Relaxed structures from a DFT study of SiHCl2 adsorbed on Si-terminated TaSi2(10-12) precovered with 17.7 Ta per nm²

They can include metastable forms and reference structures, such as a clean host or a free molecule. Learned potentials proposed many of the starting structures, and made any amorphous part.

A slab (Cl2HSi61Ta54), relaxed in rev-vdW-DF2 with the first 45 atoms held:
118
Lattice="14.3049 0 0 -4.6427 10.6756 0 0 0 27.5" pbc="T T F"
Si 10.787 1.638 6
Si 6.519 2.264 6.038
Si -0.298 5.197 6
Si 9.74 5.822 6.038
Si 2.923 8.755 6
Si -1.344 9.381 6.038
Si 13.721 0.529 6.488
Si 2.636 4.087 6.488
Si 5.857 7.646 6.488
Ta 8.317 0.564 6.88
Si 4.068 1.101 6.86
Ta 11.538 4.123 6.88
Si 7.289 4.66 6.86
Ta 0.454 7.681 6.88
Si 10.509 8.218 6.86
Ta 0.257 3.004 7.31
Ta 3.478 6.563 7.31
Ta 6.698 10.121 7.31
Ta 1.67 0.107 7.74
Ta 4.891 3.665 7.74
Ta 8.112 7.224 7.74
Si 9.069 3.049 7.759
Si -2.015 6.607 7.759
Si 1.205 10.166 7.759
Si 12.182 1.921 8.132
Si 1.098 5.48 8.132
Si 4.319 9.038 8.132
Si 6.761 2.045 8.581
Si 2.493 2.671 8.62
Si 9.981 5.604 8.581
Si 5.714 6.229 8.62
Si -1.103 9.162 8.581
Si 8.935 9.788 8.62
Si 9.695 0.936 9.069
Si -1.389 4.494 9.069
Si 1.831 8.053 9.069
Si 0.042 1.508 9.442
Si 3.263 5.067 9.442
Si 6.483 8.625 9.442
Ta 4.291 0.971 9.461
Ta 7.512 4.53 9.461
Ta 10.733 8.088 9.461
Ta 10.536 3.411 9.891
Ta -0.548 6.97 9.891
Ta 2.672 10.528 9.891
Ta 11.953 0.492 10.331
Si 8.261 6.995 10.348
Ta 4.086 7.604 10.333
Si 5.034 3.439 10.354
Ta 0.863 4.047 10.357
Si -2.834 10.564 10.355
Si 8.145 2.339 10.719
Si 11.362 5.891 10.711
Si 0.299 9.453 10.703
Si 2.736 2.424 11.203
Si 12.787 3.015 11.195
Si 5.952 5.995 11.194
Si 1.71 6.596 11.165
Si 9.188 9.559 11.191
Si 4.926 10.139 11.159
Si -2.182 8.401 11.635
Si 5.68 1.288 11.651
Si 8.873 4.854 11.677
Si 10.289 1.918 12.004
Si -0.817 5.511 12.031
Si 2.443 9.023 11.993
Ta 0.3 1.368 12.129
Ta 3.493 4.912 12.062
Ta 6.724 8.478 12.059
Ta 3.34 0.193 12.425
Ta 6.536 3.768 12.447
Ta 9.759 7.328 12.438
Ta 7.96 0.796 12.777
Ta 11.147 4.421 12.807
Ta 0.11 7.956 12.783
Si 12.056 0.245 12.961
Si 0.999 3.924 12.963
Si 4.199 7.346 13.009
Si 3.704 2.733 13.52
Si 6.866 6.327 13.544
Si -4.187 9.796 13.535
Si 12.841 2.837 13.741
Si 5.16 10.031 13.779
Si 1.879 6.538 13.865
Ta 5.7 1.377 14.319
Ta -2.115 8.43 14.279
Ta 8.832 4.921 14.391
Ta 10.493 1.88 14.543
Ta 2.588 9.031 14.515
Si 7.868 2.654 14.551
Ta -0.663 5.524 14.568
Si 10.912 6.328 14.617
Si -0.039 9.83 14.624
Ta 5.231 4.571 14.834
Ta 2.165 0.72 14.867
Ta 8.391 8.086 14.875
Ta 13.352 0.678 15.119
Ta 2.411 4.443 15.077
Ta 5.48 7.971 15.16
Ta 0.415 2.906 15.388
Ta 8.405 0.472 15.871
Ta 11.567 4.143 15.865
Ta 3.376 6.66 16.032
Ta 0.498 7.725 16.073
Ta 6.61 10.158 16.057
Ta -3.891 9.214 16.245
Ta 3.934 2.28 16.254
Ta 7.095 5.888 16.314
Ta -2.052 6.919 16.736
Ta 6.543 2.842 16.8
Ta 9.132 3.201 16.788
Ta 1.262 10.641 16.84
Ta 9.665 6.113 16.909
Ta -1.382 9.704 16.942
Cl 2.02 7.112 18.03
Si 7.721 1.161 18.319
H 1.929 10.577 18.605
Cl 8.518 0.846 20.244

A slab (Cl2HSi61Ta54), relaxed in rev-vdW-DF2 with the first 45 atoms held:
118
Lattice="14.3049 0 0 -4.6427 10.6756 0 0 0 27.5" pbc="T T F"
Si 10.787 1.638 6
Si 6.519 2.264 6.038
Si -0.298 5.197 6
Si 9.74 5.822 6.038
Si 2.923 8.755 6
Si -1.344 9.381 6.038
Si 13.721 0.529 6.488
Si 2.636 4.087 6.488
Si 5.857 7.646 6.488
Ta 8.317 0.564 6.88
Si 4.068 1.101 6.86
Ta 11.538 4.123 6.88
Si 7.289 4.66 6.86
Ta 0.454 7.681 6.88
Si 10.509 8.218 6.86
Ta 0.257 3.004 7.31
Ta 3.478 6.563 7.31
Ta 6.698 10.121 7.31
Ta 1.67 0.107 7.74
Ta 4.891 3.665 7.74
Ta 8.112 7.224 7.74
Si 9.069 3.049 7.759
Si -2.015 6.607 7.759
Si 1.205 10.166 7.759
Si 12.182 1.921 8.132
Si 1.098 5.48 8.132
Si 4.319 9.038 8.132
Si 6.761 2.045 8.581
Si 2.493 2.671 8.62
Si 9.981 5.604 8.581
Si 5.714 6.229 8.62
Si -1.103 9.162 8.581
Si 8.935 9.788 8.62
Si 9.695 0.936 9.069
Si -1.389 4.494 9.069
Si 1.831 8.053 9.069
Si 0.042 1.508 9.442
Si 3.263 5.067 9.442
Si 6.483 8.625 9.442
Ta 4.291 0.971 9.461
Ta 7.512 4.53 9.461
Ta 10.733 8.088 9.461
Ta 10.536 3.411 9.891
Ta -0.548 6.97 9.891
Ta 2.672 10.528 9.891
Ta 11.949 0.491 10.348
Ta 0.86 4.045 10.34
Ta 4.089 7.617 10.32
Si 5.029 3.442 10.363
Si 8.256 7.004 10.351
Si -2.836 10.563 10.361
Si 8.15 2.328 10.719
Si 11.368 5.887 10.694
Si 0.301 9.449 10.692
Si 1.719 6.59 11.146
Si 2.732 2.438 11.214
Si 12.798 2.994 11.207
Si 5.946 5.99 11.182
Si 9.188 9.557 11.196
Si 4.916 10.157 11.194
Si 5.682 1.305 11.642
Si 8.899 4.849 11.632
Si -2.17 8.394 11.623
Si 10.283 1.935 12.037
Si -0.817 5.516 12.018
Si 2.441 9.048 11.995
Ta 3.486 4.912 12.096
Ta 6.712 8.47 12.066
Ta 0.313 1.365 12.172
Ta 3.363 0.192 12.418
Ta 6.562 3.773 12.422
Ta 9.781 7.315 12.428
Ta 7.948 0.844 12.827
Ta 11.174 4.423 12.79
Ta 0.115 7.941 12.758
Si 1.036 3.983 12.944
Si 4.201 7.383 12.94
Si 12.016 0.256 12.987
Si 6.845 6.254 13.506
Si 10.059 9.727 13.548
Si 3.355 2.705 13.673
Si 12.789 2.819 13.812
Si 1.962 6.559 13.788
Si 5.094 10.002 13.867
Ta 5.541 1.385 14.284
Ta 8.88 4.883 14.28
Ta -2.138 8.351 14.256
Ta -0.667 5.43 14.545
Ta 2.585 9.087 14.527
Ta 10.398 1.857 14.597
Si 7.632 2.769 14.618
Si -0.078 9.774 14.573
Si 10.922 6.269 14.651
Ta 5.087 4.448 14.805
Ta 2.126 0.507 14.873
Ta 8.385 7.973 14.853
Ta 13.334 0.674 15.116
Ta 5.48 7.822 15.096
Ta 0.577 2.798 15.184
Ta 2.326 4.631 15.268
Ta 8.25 0.622 15.906
Ta 11.534 4.087 15.908
Ta 0.507 7.614 15.91
Ta 3.306 6.863 16.138
Ta 6.668 9.977 16.072
Ta 7.076 5.666 16.222
Ta 3.782 2.188 16.291
Ta 10.298 9.156 16.366
Ta 9.015 3.363 16.708
Ta -2.016 6.841 16.742
Ta 1.143 10.53 16.706
Ta 6.334 2.657 16.885
Ta 9.553 6.229 16.901
Ta -1.395 9.58 16.909
H 9.648 9.618 18.116
Si 8.871 8.195 18.441
Cl 6.827 9.523 18.474
Cl 9.162 8.385 20.513
